Within r²SCAN, LuMnRhPd (space group F-43m) is found to have a largest atomic moment of 4.19 μB, a magnetisation of 0.80 T, a size of the spin polarisation at Fermi level of 22 % and a lead of parallel spins over the best other order of 29 meV per magnetic atom. KCo2In9 (space group P6/mmm) was studied in r²SCAN, where its largest atomic moment equals 0.66 μB, its magnetisation equals 0.00 T, its size of the spin polarisation at Fermi level equals 0.0 % and its lead of parallel spins over the best other order equals -6 meV per magnetic atom.